DFT (PBEsol) run on Tl7Fe2O2Cl8 [I4/mmm] finished: mean atomic volume = 23.9 Å3/atom